Calculated properties

crystal	symmetry	case	theory	remark	Ir-rich equilibrium activation enthalpy of diffusion via V_Ir, with its most stable site as the zero of energy [eV]	Q (V_Ir mechanism, equilibrium, Si-rich, from the most stable site) [eV]
iridium monosilicide	Pnma	yttrium impurity atoms dissolved, chemical potentials bounded by the elemental phases or spontaneous vacancy formation, competing compounds not considered	PBEsol on r2SCAN geometries	the same calculation in r2SCAN missed its lab check; this route is in doubt	4.32	2.12